First-principles data

- SnGeSi₄ (No. 44), (100) face, 8.1 Å layer with hydrogen surface passivation: GGA-PBE ionization potential (IP) 4.49 eV